Computed values

Formula; Case; Method; Remark; Ga 2p chemical shift in binding energy, referenced to the average of all Ga sites in the defect-free film [eV]
amorphous InGaZnO4; "Ga atom (with a share of the trapped electrons; neighbours O at 1.93, 1.94 and 2.05 Å; nearest metal Zn at 2.70 Å; 1.95 Å from the defect) at an O vacancy holding one H (charge -1; as H on metal; the missing O was bonded to 1 In, 2 Ga and 1 Zn; nearest metals Ga at 2.0 Å, Zn at 2.0 Å, Ga at 2.2 Å, In at 2.4 Å and Zn at 3.3 Å)"; r2SCAN ΔSCF; "not checked against measurements; a learned potential made the glass; it may ionize in a larger cell; metals trap two of the electrons, and in HSE06 such forms are almost never as stable as charge +1; without the cell's charged background, about 0.2 eV higher per unit of positive charge"; -0.61